Calculated properties

* cubic LaTe(100)/cubic ScN(100): r²SCAN+rVV10 shortest nearest-neighbour distance across the interface 2.66 Å, interface dipole (ID) -0.18 eV
* W/a-HfSiO<sub>4</sub>: r2SCAN meta-GGA (remark: a learned potential made the glass; this method failed a lab check: effective work function on HfO₂) eWF 4.294 eV
* a-Sr<sub>0.7</sub>La<sub>0.3</sub>O<sub>0.7</sub>N<sub>0.3</sub>–monolayer WS<sub>2</sub> interface: dielectric-dependent PBE0 (remark: a learned potential made the glass; this method failed its lab check) theoretical insulator band gap 1.981 eV
* GaSb<sub>0.3125</sub>As<sub>0.6875</sub>/Ga<sub>0.6875</sub>Al<sub>0.3125</sub>As heterostructure on In<sub>0.625</sub>Al<sub>0.375</sub>P(110): HSE06+SOC conduction band discontinuity ΔE<sub>c</sub> (positive if higher in Ga0.6875Al0.3125As) 0.055 eV, valence band discontinuity ΔE<sub>v</sub> (positive if higher in GaSb0.3125As0.6875) 0.540 eV, theoretical band gap E<sub>g</sub> of GaSb0.3125As0.6875 0.891 eV, theoretical band gap E<sub>g</sub> of Ga0.6875Al0.3125As 1.486 eV
* largely disordered AlIr/a-Al<sub>2</sub>O<sub>3</sub>, with 4.5 O/nm² at the interface: r²SCAN with HSE06 band edges (remark: a learned potential made the glass; doubtful) hole Schottky barrier 3.771 eV
* Pnnm Bi2O2S(110) on R-3m GeSb2Te4(0001): r²SCAN+rVV10 with HSE06 band edges valence band discontinuity ΔE<sub>v</sub> (positive if higher in Bi<sub>2</sub>O<sub>2</sub>S) -0.55 eV
* I4/mmm Ca4As2O(001) on F-43m ZnS(110): r²SCAN+rVV10 with HSE06 band edges valence band discontinuity ΔE<sub>v</sub> (positive if higher in Ca<sub>4</sub>As<sub>2</sub>O) 1.34 eV, conduction band discontinuity ΔE<sub>c</sub> (positive if higher in Ca<sub>4</sub>As<sub>2</sub>O) -0.20 eV
* zircon-type HfSiO<sub>4</sub>(110) with a tetragonal NiF<sub>2</sub>(100) overlayer: r²SCAN+rVV10 with HSE06 band edges valence band discontinuity ΔE<sub>v</sub> (positive if higher in NiF<sub>2</sub>) -0.29 eV, conduction band discontinuity ΔE<sub>c</sub> (positive if higher in NiF<sub>2</sub>) -1.60 eV
* a-Zn<sub>0.8</sub>Al<sub>0.2</sub>O<sub>1.1</sub>–GaN interface: r2SCAN meta-GGA (remark: a learned potential made the glass) mass density of the insulator 4.559 g/cm3, optical dielectric constant of the insulator 3.520
* ZrNi<sub>2</sub>Si<sub>2</sub>/GaN(0001) metal-semiconductor junction: r2SCAN meta-GGA interfacial energy γ 0.60 J/m2
* I4/mmm Mn3Ga(001) on Pm-3m SrTiO3(100): r²SCAN+rVV10 shortest nearest-neighbour distance across the interface 1.96 Å, interface dipole (ID) 0.00 eV
* NbC on InGaAs2(110): r2SCAN meta-GGA interfacial energy γ 0.83 J/m2
* PtSi/Si(110) metal-semiconductor junction, with Sb segregated at the interface: r2SCAN meta-GGA interfacial energy γ 0.76 J/m2
* Y<sub>3</sub>Si<sub>5</sub>/AlP(001) metal-semiconductor junction: r²SCAN with HSE06 band edges (remark: this method failed a lab check: a barrier's change between two contacts on one III–V crystal; this method failed a lab check: a barrier's change between two nitrides or other such compounds on Si or Ge) electron Schottky barrier 0.45 eV, hole Schottky barrier 1.81 eV
* Ir(001)/bixbyite-structured In<sub>2</sub>O<sub>3</sub>(110) stack: r²SCAN+rVV10 with HSE06 band edges electron Schottky barrier -0.09 eV
* RhSi/In<sub>2</sub>AsP(001) metal-semiconductor junction: r2SCAN meta-GGA interfacial energy γ 1.23 J/m2
* ScNi<sub>2</sub>Ga/CdTe(001) metal-semiconductor junction: r²SCAN with HSE06 band edges (remark: this method failed its lab check) electron Schottky barrier 0.11 eV, hole Schottky barrier 1.14 eV
* amorphous GaTaO4 on GaN: dielectric-dependent PBE0 (remark: a learned potential made the glass) theoretical insulator band gap 6.101 eV
* ZrNi/SiGe(100) metal-semiconductor junction: r2SCAN meta-GGA interfacial energy γ -0.16 J/m2
* a-Nb<sub>0.9</sub>B<sub>0.1</sub>O<sub>1.75</sub>N<sub>0.44</sub>–GaN interface: dielectric-dependent PBE0 (remark: a learned potential made the glass) theoretical insulator band gap 3.988 eV
* trigonal SrMg<sub>2</sub>Sb<sub>2</sub>(0001)/tetragonal NiF<sub>2</sub>(101): r²SCAN+rVV10 interface separation energy 0.95 J/m2, shortest nearest-neighbour distance across the interface 1.95 Å, interface dipole (ID) -1.08 eV
* orthorhombic GeSe(001) with a γ-Sr<sub>2</sub>GeSe<sub>4</sub>(100) overlayer: r²SCAN+rVV10 with HSE06 band edges valence band discontinuity ΔE<sub>v</sub> (positive if higher in Sr<sub>2</sub>GeSe<sub>4</sub>) -1.54 eV, conduction band discontinuity ΔE<sub>c</sub> (positive if higher in Sr<sub>2</sub>GeSe<sub>4</sub>) -0.24 eV
* cubic Ag<sub>2</sub>O(100) with a cubic YN(100) overlayer: r²SCAN+rVV10 with HSE06 band edges valence band discontinuity ΔE<sub>v</sub> (positive if higher in YN) 0.76 eV, conduction band discontinuity ΔE<sub>c</sub> (positive if higher in YN) 0.79 eV
* trigonal GaPO<sub>4</sub>(0001)/rhombohedral AlF<sub>3</sub>(0001): r²SCAN+rVV10 interface separation energy 2.60 J/m2, shortest nearest-neighbour distance across the interface 1.76 Å, interface dipole (ID) -0.25 eV